- non-crystalline TiSi2O6, one CH4 molecule: transition-state theory on r2SCAN on r2SCAN+rVV10 geometries (remark: not checked against measurements; a learned potential made the glass; uncertain by an order of magnitude or more; a real film may be far more permeable; in some cells a lower path may be missing) 5-cell median of log₁₀ permeability at 25 °C in the dilute limit, with permeability in mol·m/(m²·s·Pa) -53.0, 5-cell median of log₁₀ permeability at 200 °C in the dilute limit, with permeability in mol·m/(m²·s·Pa) -39.1, 5-cell median of log₁₀ permeability at 400 °C in the dilute limit, with permeability in mol·m/(m²·s·Pa) -32.0, 5-cell median of log₁₀ permeability at 900 °C in the dilute limit, with permeability in mol·m/(m²·s·Pa) -24.7